DFT results

rVV10 gives RhMnNi₂Se₈ (C2/m, No. 12) (remark: not the ground state) an energy of mixing from RhNi3Se8 and RhMn3Se8 in the P-3m1 structure of 12.43 meV/atom and a Poisson's ratio (Hill average) of 0.323.